Relaxed structures from a DFT study of randomly placed Nb atoms on Ru sites in Ru (P63/mmc); 3.1 per 100 lattice sites

They can include metastable forms, forms that only their symmetry keeps from distorting, and reference structures, such as a clean host or a free molecule. Many lattices were held, and may come from another functional. Learned potentials proposed many of the starting structures, and made any amorphous part.

A periodic cell (6 Nb and 186 Ru atoms), relaxed in PBEsol with the lattice free:
192
Lattice="5.3888 -9.3344 -8.5104 10.777 0.0004 8.5096 -5.3899 -9.3355 8.5109" pbc="T T T"
Ru 6.737 -8.523 -5.35
Ru 5.352 -10.901 -5.349
Ru 4.045 -8.557 -5.325
Nb 6.729 -10.143 -3.267
Ru 5.372 -12.486 -3.185
Ru 2.689 -12.449 -3.192
Ru 4.008 -10.105 -3.187
Ru 2.701 -7.776 -3.212
Ru 5.36 -7.752 -3.219
Ru 8.111 -7.746 -3.212
Ru 4.034 -5.436 -3.201
Ru 9.446 -10.08 -3.149
Ru 2.69 -15.548 -1.067
Ru 1.344 -13.228 -1.064
Ru 4.04 -13.235 -1.053
Ru 6.733 -13.215 -1.065
Ru 2.692 -10.902 -1.062
Ru 10.782 -10.892 -1.071
Ru 1.362 -8.572 -1.091
Ru 4.017 -8.574 -1.07
Ru 9.467 -8.555 -1.051
Ru 2.707 -6.254 -1.064
Ru 5.373 -6.188 -1.071
Ru 8.105 -6.183 -1.066
Nb 1.344 -3.888 -1.062
Ru 4.062 -3.893 -1.081
Ru 5.355 -10.919 -1.034
Ru 8.111 -10.924 -1.022
Nb 6.745 -8.529 -0.98
Ru 12.126 -8.535 -1.046
Ru -0.011 -17.107 1.048
Ru 2.703 -17.105 1.043
Ru 6.747 -5.459 1.042
Ru 5.393 -3.123 1.024
Ru 1.345 -14.779 1.062
Ru 4.04 -14.781 1.064
Ru 6.736 -14.779 1.066
Ru 2.698 -12.456 1.066
Ru 5.39 -12.459 1.081
Ru 8.083 -12.458 1.085
Ru 0.006 -12.447 1.06
Ru 10.763 -12.439 1.083
Ru 1.358 -10.148 1.065
Ru 4.045 -10.115 1.073
Ru 6.737 -10.148 1.096
Ru 9.43 -10.105 1.076
Ru 12.116 -10.112 1.076
Ru 14.815 -10.089 1.066
Nb -0.005 -7.786 1.071
Ru 2.725 -7.782 1.075
Ru 5.365 -7.767 1.108
Ru 8.112 -7.76 1.109
Ru 10.78 -7.78 1.071
Ru 13.475 -7.768 1.063
Ru 1.374 -5.443 1.107
Ru 4.03 -5.444 1.058
Ru 9.431 -5.446 1.055
Ru -0.018 -3.105 1.09
Ru 2.714 -3.098 1.076
Ru 1.342 -0.778 1.061
Ru 9.447 -3.902 3.144
Ru 4.03 -17.864 3.186
Ru 5.386 -15.55 3.19
Ru -0.003 -15.545 3.174
Ru 2.689 -15.543 3.175
Ru 8.088 -15.55 3.193
Ru -1.341 -13.225 3.171
Ru 1.351 -13.228 3.189
Ru 4.042 -13.224 3.193
Ru 6.735 -13.22 3.193
Ru 9.426 -13.231 3.201
Ru 12.121 -13.223 3.198
Ru 0 -10.885 3.189
Ru 2.694 -10.896 3.197
Ru 5.378 -10.896 3.208
Ru 8.093 -10.895 3.207
Ru 10.775 -10.891 3.187
Ru 13.467 -10.888 3.192
Ru -1.37 -8.569 3.218
Ru 1.364 -8.569 3.222
Ru 4.036 -8.579 3.209
Ru 6.736 -8.565 3.188
Ru 9.437 -8.567 3.206
Ru 12.126 -8.56 3.191
Ru -0.011 -6.207 3.237
Ru 2.696 -6.24 3.208
Ru 5.396 -6.222 3.203
Ru 8.084 -6.214 3.213
Ru 10.776 -6.231 3.173
Ru 13.478 -6.22 3.175
Ru -1.365 -3.9 3.206
Ru 1.347 -3.884 3.188
Ru 4.023 -3.926 3.197
Ru 6.74 -3.936 3.154
Ru 2.685 -1.572 3.153
Nb 5.405 -1.562 3.198
Ru 5.387 -17.11 5.309
Ru 8.086 -17.097 5.317
Ru 1.346 -14.787 5.315
Ru 4.046 -14.771 5.311
Ru 6.74 -14.772 5.319
Ru 9.434 -14.77 5.321
Ru 12.122 -14.785 5.318
Ru 8.081 -12.45 5.323
Ru -2.67 -12.437 5.281
Ru 0 -12.442 5.304
Ru 2.7 -12.444 5.322
Ru 5.389 -12.449 5.32
Ru 10.771 -12.447 5.321
Ru -1.34 -10.117 5.32
Ru 1.341 -10.122 5.327
Ru 4.048 -10.112 5.322
Ru 6.732 -10.12 5.315
Ru 9.433 -10.129 5.315
Ru 12.112 -10.126 5.311
Ru -2.698 -7.763 5.326
Ru 0 -7.786 5.307
Ru 2.696 -7.788 5.335
Ru 5.381 -7.784 5.323
Ru 8.079 -7.782 5.312
Ru 10.777 -7.784 5.328
Ru -1.366 -5.454 5.331
Ru 4.042 -5.458 5.324
Ru 6.728 -5.485 5.33
Ru 9.438 -5.47 5.313
Ru 12.128 -5.467 5.27
Ru 1.351 -5.449 5.339
Ru 2.709 -3.15 5.319
Nb 8.067 -3.104 5.303
Ru 10.794 -3.088 5.274
Ru 5.351 -3.133 5.361
Ru 6.738 -0.731 5.357
Ru 9.423 -17.88 7.448
Ru 5.391 -15.55 7.441
Ru 8.089 -15.553 7.443
Ru 10.777 -15.545 7.441
Ru 1.361 -13.22 7.427
Ru 4.043 -13.215 7.444
Ru 6.737 -13.223 7.448
Ru 9.428 -13.224 7.445
Ru -2.692 -10.866 7.429
Ru 2.705 -10.894 7.436
Ru 5.391 -10.894 7.446
Ru 8.084 -10.891 7.442
Ru -4.045 -8.553 7.448
Ru 4.038 -8.56 7.447
Ru 6.724 -8.561 7.44
Ru 9.412 -8.581 7.417
Ru -1.34 -8.545 7.433
Ru 1.344 -8.544 7.436
Ru 8.088 -6.223 7.449
Ru 10.746 -6.232 7.416
Ru 10.757 -1.523 7.438
Ru 0.001 -10.887 7.453
Ru 10.769 -10.891 7.452
Ru -0.006 -6.232 7.452
Ru 2.695 -6.227 7.452
Ru 5.381 -6.231 7.461
Ru 4.033 -3.903 7.477
Ru 6.717 -3.902 7.492
Ru 9.4 -3.907 7.473
Ru 8.088 -1.536 7.483
Ru -1.359 -10.093 9.536
Ru 1.359 -10.1 9.533
Ru 6.739 -14.777 9.566
Ru 9.425 -14.779 9.568
Ru 2.689 -12.441 9.585
Ru 5.396 -12.438 9.558
Ru 8.078 -12.448 9.569
Ru 4.051 -10.108 9.554
Ru 6.738 -10.112 9.572
Ru 9.418 -10.146 9.572
Ru 0.002 -7.78 9.571
Ru 2.699 -7.772 9.568
Ru 5.381 -7.782 9.575
Ru 8.047 -7.775 9.572
Ru 6.736 -5.455 9.593
Ru 4.039 -5.449 9.584
Ru 9.405 -5.428 9.582
Ru 8.075 -3.102 9.566
Ru 6.742 -13.227 11.702
Ru 2.734 -10.87 11.66
Ru 5.392 -10.879 11.69
Ru 8.074 -10.888 11.688
Ru 6.735 -8.553 11.708
Ru 1.359 -8.519 11.694
Ru 4.039 -8.55 11.695
Ru 5.388 -6.218 11.706
Ru 8.083 -6.229 11.695
Ru 4.064 -10.08 13.822
Ru 6.736 -10.116 13.833
Ru 5.384 -7.768 13.827

A periodic cell (6 Nb and 186 Ru atoms), relaxed in PBEsol with the lattice free:
192
Lattice="-8.0784 9.3272 -4.2552 -2.6929 4.662 12.7624 10.7786 9.3328 -0.0016" pbc="T T T"
Ru -6.731 8.543 -3.192
Ru -5.385 10.879 -3.191
Ru -2.686 10.873 -3.189
Ru -4.023 13.166 -3.192
Ru -1.35 13.219 -3.192
Ru 0.01 15.524 -3.199
Ru 2.694 15.558 -3.198
Ru 1.366 17.893 -3.205
Ru -4.038 5.447 -1.088
Ru -1.349 5.441 -1.07
Ru 1.311 5.406 -1.084
Ru -5.379 7.771 -1.054
Ru -2.696 7.776 -1.077
Ru -0.044 7.762 -1.066
Nb 2.658 7.789 -1.069
Ru -6.723 10.11 -1.074
Ru -4.046 10.114 -1.078
Ru -1.342 10.103 -1.067
Ru 6.744 10.108 -1.08
Ru 1.337 10.154 -1.069
Ru 4.043 10.154 -1.058
Ru -5.388 12.434 -1.063
Ru -2.686 12.432 -1.057
Ru -0.005 12.449 -1.067
Ru 2.691 12.434 -1.076
Ru 8.095 12.438 -1.089
Ru 5.401 12.452 -1.057
Ru -1.335 14.767 -1.053
Ru 1.358 14.774 -1.072
Ru 4.04 14.789 -1.09
Ru 0.031 17.081 -1.1
Ru 2.702 17.098 -1.083
Ru -6.747 8.554 1.029
Ru -4.029 8.564 1.032
Ru 5.394 10.874 1.027
Ru 8.094 10.885 1.049
Ru 4.025 13.228 1.022
Ru 6.76 13.226 1.024
Ru 5.401 15.52 1.035
Ru -0.008 1.545 1.064
Ru 1.335 3.845 1.069
Ru -1.341 3.884 1.059
Ru -2.703 6.22 1.058
Ru -0.031 6.228 1.06
Ru 5.427 6.216 1.056
Ru -1.346 8.552 1.063
Ru 1.311 8.578 1.088
Ru 4.07 8.583 1.061
Ru 6.744 8.552 1.08
Ru -8.082 10.88 1.059
Ru -5.382 10.879 1.07
Ru -2.693 10.879 1.056
Ru -0.005 10.891 1.067
Ru 2.695 10.881 1.069
Ru -6.725 13.199 1.083
Ru -4.048 13.191 1.083
Ru -1.347 13.219 1.065
Ru 1.349 13.216 1.059
Ru -2.695 15.524 1.073
Ru 0.015 15.515 1.064
Ru 2.698 15.558 1.056
Nb -1.343 17.88 1.063
Ru 1.379 17.891 1.051
Nb 2.693 6.171 1.156
Ru 6.768 10.102 3.149
Ru 0.007 3.104 3.2
Ru -3.994 5.447 3.192
Ru -1.343 5.446 3.196
Ru 1.324 5.42 3.238
Ru 4.07 5.411 3.235
Nb -5.382 7.777 3.19
Ru -2.655 7.772 3.192
Ru 0.003 7.766 3.2
Ru 2.691 7.796 3.215
Ru 5.371 7.756 3.172
Ru -6.74 10.14 3.19
Ru -4.029 10.141 3.19
Ru -1.351 10.102 3.186
Ru 1.352 10.122 3.199
Ru 4.028 10.088 3.211
Ru 9.424 10.105 3.19
Ru -8.084 12.441 3.196
Ru -5.389 12.435 3.195
Ru -2.681 12.438 3.192
Ru -0.005 12.45 3.194
Ru 2.664 12.427 3.187
Nb 5.396 12.446 3.185
Ru 8.126 12.429 3.182
Ru -4.036 14.77 3.197
Ru -1.353 14.774 3.185
Ru 1.353 14.771 3.191
Ru 4.003 14.785 3.181
Ru -2.704 17.087 3.227
Ru 0.019 17.106 3.216
Ru 2.667 17.107 3.189
Ru 1.352 19.434 3.18
Ru -1.345 3.893 5.33
Ru -2.693 6.228 5.321
Ru -0.01 6.222 5.338
Ru 2.691 6.214 5.319
Ru -1.34 8.548 5.323
Ru 1.335 8.549 5.331
Ru -4.018 8.564 5.348
Ru 4.017 8.551 5.332
Ru -8.081 10.884 5.322
Ru -5.385 10.878 5.313
Ru -2.689 10.884 5.316
Ru -0.003 10.879 5.31
Ru 2.696 10.87 5.305
Ru 8.104 10.913 5.313
Ru -9.424 13.218 5.327
Ru -6.731 13.212 5.317
Ru -4.043 13.212 5.315
Ru -1.353 13.228 5.304
Ru 1.345 13.214 5.326
Ru 4.03 13.248 5.337
Ru 6.765 13.229 5.349
Ru -5.384 15.537 5.316
Ru -2.692 15.542 5.33
Ru -0.013 15.546 5.312
Ru 5.393 15.528 5.343
Ru 2.715 15.562 5.3
Ru -4.035 17.875 5.332
Ru -1.345 17.879 5.308
Ru 1.351 17.896 5.327
Ru 4.03 17.897 5.342
Ru 0.023 20.215 5.324
Ru 5.365 10.893 5.356
Ru -5.383 7.773 7.429
Ru 2.693 7.77 7.449
Ru -6.724 10.12 7.449
Ru -1.355 10.103 7.43
Ru 1.355 10.112 7.435
Ru -8.074 12.44 7.45
Ru -5.39 12.435 7.439
Ru -2.701 12.43 7.428
Ru -0.027 12.423 7.416
Ru 2.725 12.411 7.411
Ru 5.397 12.449 7.431
Ru -6.726 14.763 7.444
Ru -4.039 14.768 7.442
Ru -1.338 14.777 7.43
Ru 1.359 14.811 7.398
Ru -5.381 17.086 7.439
Ru -2.683 17.102 7.445
Ru 0.006 17.106 7.433
Ru -1.328 19.438 7.438
Ru 1.353 19.441 7.441
Ru 0.014 21.769 7.442
Ru -1.344 5.443 7.453
Ru 1.346 5.444 7.452
Ru -2.689 7.768 7.457
Ru 0.001 7.768 7.454
Ru -4.04 10.115 7.45
Ru 4.046 10.1 7.455
Ru 6.743 10.131 7.487
Ru 8.099 12.441 7.463
Ru 4.038 14.784 7.462
Ru 6.753 14.781 7.467
Ru 2.7 17.109 7.452
Ru -0.004 10.835 9.549
Ru -1.391 13.237 9.538
Nb 1.384 13.239 9.475
Ru -2.685 6.218 9.574
Ru 0.001 6.213 9.58
Ru -1.349 8.536 9.562
Ru 1.346 8.54 9.562
Ru -4.036 8.551 9.567
Ru -8.076 10.886 9.569
Ru -5.391 10.883 9.566
Ru -2.688 10.885 9.565
Ru 2.707 10.851 9.562
Ru 5.383 10.888 9.583
Ru -6.734 13.209 9.569
Ru -4.047 13.217 9.559
Ru 4.089 13.219 9.581
Ru 6.749 13.215 9.575
Ru -2.693 15.547 9.563
Ru -0.021 15.572 9.571
Ru 2.724 15.587 9.566
Ru 5.396 15.551 9.568
Ru -1.338 17.887 9.558
Ru 1.349 17.883 9.569
Ru 4.052 17.893 9.56
Ru -1.345 5.438 11.704
Ru -2.693 7.759 11.696
Ru 0.003 7.776 11.702
Ru 1.386 10.079 11.672
Ru 4.051 10.104 11.701
Ru 2.738 12.418 11.721
Ru 5.407 12.437 11.7
Ru 6.745 14.773 11.7

A periodic cell (6 Nb and 186 Ru atoms), relaxed in PBEsol with the lattice free:
192
Lattice="1.3499 -2.335 12.7554 -12.1402 -7.0075 -0.0013 6.7345 -11.6625 -4.248" pbc="T T T"
Ru -5.4 -17.105 -3.219
Ru -2.703 -17.104 -3.18
Ru -4.048 -14.775 -3.179
Ru -1.374 -14.77 -3.198
Ru 1.34 -14.769 -3.171
Ru -0.024 -12.446 -3.215
Ru 2.675 -12.43 -3.232
Ru 5.404 -12.443 -3.213
Ru 4.031 -10.103 -3.16
Ru -4.05 -17.889 -1.065
Ru -5.404 -15.55 -1.061
Ru -0.038 -15.565 -1.094
Ru -2.713 -15.549 -1.066
Ru -6.752 -13.219 -1.068
Ru -4.053 -13.222 -1.06
Ru -1.355 -13.224 -1.057
Ru 1.298 -13.199 -1.1
Ru -8.09 -10.896 -1.059
Ru -5.405 -10.892 -1.076
Ru -2.709 -10.881 -1.071
Ru -0.016 -10.886 -1.072
Ru 2.65 -10.858 -1.105
Ru 5.426 -10.86 -1.096
Ru -6.756 -8.563 -1.079
Ru -4.075 -8.576 -1.089
Ru -1.324 -8.563 -1.105
Ru 1.352 -8.548 -1.064
Ru 4.049 -8.524 -1.09
Ru -2.694 -6.183 -1.107
Ru 0.001 -6.223 -1.068
Ru 2.694 -6.208 -1.066
Ru 1.35 -3.882 -1.063
Nb 4.023 -13.211 -1.043
Ru -4.065 -10.156 1.042
Ru -5.441 -7.773 1.039
Nb -2.676 -7.763 0.981
Ru -6.744 -5.458 1.048
Ru -4.082 -5.436 1.041
Ru -2.693 -3.129 1.023
Ru -5.38 -17.1 1.052
Ru -2.694 -17.116 1.057
Ru -6.732 -14.758 1.063
Ru -4.061 -14.782 1.067
Ru -1.393 -14.779 1.065
Nb 1.347 -14.773 1.057
Ru -8.098 -12.452 1.063
Ru 5.421 -12.461 1.097
Ru -5.412 -12.45 1.062
Ru -2.712 -12.448 1.061
Ru -0.033 -12.422 1.068
Ru 2.677 -12.44 1.107
Ru -9.444 -10.114 1.061
Ru -6.744 -10.108 1.065
Ru -1.359 -10.141 1.067
Ru 1.304 -10.099 1.067
Nb 4.036 -10.126 1.063
Ru -10.793 -7.795 1.069
Ru -8.105 -7.787 1.055
Ru 0.034 -7.767 1.062
Ru 2.682 -7.746 1.06
Ru -1.322 -5.413 1.054
Ru 1.345 -5.439 1.064
Ru 0.003 -3.099 1.057
Ru -4.049 -17.869 3.171
Ru -1.359 -17.898 3.206
Ru -5.413 -15.561 3.188
Ru -2.706 -15.56 3.19
Ru -0.032 -15.568 3.22
Ru 2.703 -15.568 3.231
Ru -6.753 -13.232 3.196
Ru -4.053 -13.229 3.191
Ru -1.349 -13.23 3.189
Ru 1.334 -13.211 3.239
Ru 4.034 -13.217 3.167
Ru 6.727 -13.243 3.181
Ru -8.091 -10.9 3.186
Ru -5.422 -10.923 3.189
Ru -2.681 -10.915 3.19
Ru -0.009 -10.889 3.207
Ru 2.676 -10.893 3.243
Ru 5.413 -10.896 3.237
Ru -9.446 -8.561 3.191
Ru -6.787 -8.567 3.187
Ru -1.31 -8.575 3.213
Ru 1.362 -8.551 3.195
Ru 4.049 -8.526 3.218
Ru -8.089 -6.233 3.184
Ru -5.407 -6.192 3.191
Ru -2.686 -6.19 3.209
Ru -0.006 -6.232 3.184
Ru 2.699 -6.221 3.194
Ru -4.051 -3.929 3.154
Ru -1.316 -3.911 3.189
Ru 1.356 -3.885 3.189
Ru 0.04 -1.562 3.185
Nb -4.075 -8.578 3.271
Nb -4.054 -19.449 5.319
Ru -5.419 -17.081 5.33
Ru -2.685 -17.087 5.325
Ru -0.014 -17.121 5.332
Ru -6.746 -14.781 5.328
Ru -4.057 -14.784 5.318
Ru -1.364 -14.773 5.328
Ru 1.332 -14.781 5.304
Ru 4.044 -14.774 5.325
Ru -8.098 -12.459 5.315
Ru -5.406 -12.453 5.323
Ru -2.704 -12.45 5.319
Ru -0.021 -12.451 5.335
Ru 2.687 -12.455 5.335
Ru 5.347 -12.446 5.335
Ru -9.445 -10.13 5.302
Ru -6.745 -10.123 5.314
Ru -1.368 -10.116 5.329
Ru 1.331 -10.098 5.336
Ru 4.041 -10.108 5.307
Ru -10.791 -7.791 5.335
Ru -8.096 -7.787 5.315
Ru -2.666 -7.774 5.341
Ru 0.013 -7.781 5.332
Ru 2.689 -7.775 5.33
Ru -6.765 -5.482 5.321
Ru -4.043 -5.492 5.328
Ru -1.339 -5.454 5.33
Ru 1.347 -5.448 5.316
Ru 0.015 -3.124 5.3
Ru -4.055 -10.159 5.356
Ru -5.435 -7.775 5.357
Ru -2.655 -3.141 5.35
Ru -1.365 -17.896 7.444
Ru -5.402 -15.552 7.445
Ru -0.01 -15.558 7.442
Ru 2.682 -15.555 7.431
Ru -6.747 -13.226 7.445
Ru -4.053 -13.229 7.441
Ru -1.353 -13.221 7.44
Ru 1.336 -13.226 7.438
Ru 4.037 -13.209 7.427
Ru -8.09 -10.9 7.437
Ru -0.007 -10.888 7.448
Ru 2.696 -10.885 7.44
Ru 5.395 -10.889 7.444
Ru -9.423 -8.58 7.417
Ru -6.747 -8.574 7.45
Ru -4.041 -8.561 7.431
Ru 1.356 -8.556 7.442
Ru 4.045 -8.549 7.442
Ru 0.003 -6.224 7.438
Ru 2.699 -6.222 7.445
Ru 1.359 -3.889 7.443
Ru -4.049 -17.865 7.474
Ru -2.704 -15.552 7.451
Ru 6.714 -13.221 7.466
Ru -5.411 -10.9 7.453
Ru -2.689 -10.895 7.46
Ru -1.339 -8.568 7.453
Ru -5.392 -6.213 7.452
Ru -2.704 -6.221 7.453
Ru -1.335 -3.899 7.463
Ru 2.677 -12.434 9.547
Ru 4.035 -10.106 9.549
Ru -2.714 -7.784 9.547
Ru -5.403 -17.113 9.569
Ru -6.752 -14.779 9.569
Ru -4.054 -14.785 9.566
Ru -1.36 -14.78 9.572
Ru -8.087 -12.459 9.567
Ru -5.399 -12.46 9.57
Ru -2.703 -12.462 9.559
Ru -0.017 -12.455 9.554
Ru -9.428 -10.155 9.562
Ru -6.752 -10.119 9.567
Ru -4.055 -10.112 9.554
Ru -1.356 -10.114 9.576
Ru 1.35 -10.1 9.555
Ru -8.061 -7.782 9.571
Ru -5.389 -7.787 9.565
Ru 0.014 -7.78 9.554
Ru 2.693 -7.782 9.567
Ru -4.052 -5.462 9.588
Ru -1.355 -5.456 9.569
Ru 1.349 -5.445 9.564
Ru -0.01 -3.152 9.566
Ru -8.094 -10.902 11.691
Ru -9.414 -8.577 11.716
Ru -6.739 -8.564 11.693
Ru -4.036 -8.56 11.682
Ru -5.393 -6.224 11.693
Ru -2.71 -6.227 11.683
Ru 0.017 -6.217 11.671
Ru -1.346 -3.894 11.711
Ru 1.363 -3.884 11.675
